Computed values

Crystal; System; Theory; Remark; Result
wurtzite ZnO(10-10), initially bare, with O replaced by 2 Cl at 0.7 per nm²; recoil ejection of ZnCl from the surface, kick away from the surface along its normal, on ZnCl as a whole incl. bridging ligands, 2 Zn-O, 1 Zn-Cl and 1 Cl-Zn anchoring bonds, Zn 1.71 Å below the topmost atom, 1.34 nm² cell, 0 K; DFT (r2SCAN); -; "mean length of its Zn-O bonds to the surface (before the kick) 1.96 Å; length of its Zn-Cl bond to the surface (before the kick) 2.48 Å; length of its Cl-Zn bond to the surface (before the kick) 2.41 Å; Zn-Cl bond length within the group (before the kick) 2.30 Å; total Bader charge of the group (before the kick) 0.65 e; Bader charge of the kicked Zn (before the kick) 1.24 e"
OH-terminated a-InGaZnO₄, reconstructed, then dosed with HCl at 3.4 nm⁻²; recoil ejection of ZnCl from the surface, outward momentum normal to the surface imparted to the entire ZnCl moiety, attached via 2 Zn–O bonds with its Zn lying 1.08 Å beneath the topmost atom, 1.16 nm² simulation cell, 0 K; DFT (r2SCAN); a learned potential made the glass; "mean length of its Zn-O bonds to the surface (before the kick) 1.90 Å; Zn-Cl bond length within the group (before the kick) 2.18 Å; total Bader charge of the group (before the kick) 0.58 e; Bader charge of the kicked Zn (before the kick) 1.24 e; mean Bader charge of the O bonded to it (before the kick) -1.28 e"